Computed values

crystal, case, method, remark, result
amorphous ternary oxide containing indium and zinc in a mole ratio of 1 to 2, "Zn atom (bonded to 4 O; 2.28 Å from the defect) at interstitial H (charge -1; as H on metal; nearest metals Zn at 1.6 Å, In at 1.8 Å, Zn at 2.3 Å, Zn at 3.3 Å and In at 3.4 Å)", LAK on r²SCAN geometries, such values missed their lab check; a learned potential made the glass; usually not the lowest form at this charge, ⁶⁷Zn C_Q -17.2 MHz
amorphous ternary oxide containing indium and zinc in a mole ratio of 1 to 5, "Zn atom (bonded to 5 O; 3.28 Å from the defect) at an O vacancy with one H 2.3 Å away (charge -1; as H on metal; the missing O was bonded to 1 In and 4 Zn; the metals nearest to the vacant site are Zn at 1.5 Å, Zn at 1.7 Å, Zn at 2.0 Å, Zn at 2.4 Å and In at 2.4 Å)", DFT (r2SCAN), "such values missed their lab check; a learned potential made the glass; it may ionize in a larger cell; metals trap two of the electrons, and in HSE06 such forms are almost never as stable as charge +1", ⁶⁷Zn C_Q 17.1 MHz; asymmetry ηQ of the quadrupole coupling tensor 0.56
amorphous ternary oxide containing indium and zinc in a mole ratio of 2 to 1, "Zn atom (bonded to 4 O; 2.94 Å from the defect) at an O vacancy with one H 3.8 Å away (charge -1; as H on metal; the missing O was bonded to 3 In and 1 Zn; the metals nearest to the vacant site are Zn at 1.8 Å, In at 1.8 Å, In at 2.2 Å, Zn at 2.9 Å and In at 3.2 Å)", HSE06 on r²SCAN geometries, "such values missed their lab check; a learned potential made the glass; it may ionize in a larger cell; metals trap two of the electrons, and in HSE06 such forms are almost never as stable as charge +1", ⁶⁷Zn C_Q 22.0 MHz
amorphous ternary oxide containing gallium and zinc in a mole ratio of 1 to 2, "Zn atom (bonded to 4 O at 1.84 to 2.17 Å), defect-free, quenched sample 3", r²SCAN with semicore states, such values missed their lab check; a learned potential made the glass, ⁶⁷Zn C_Q -29.8 MHz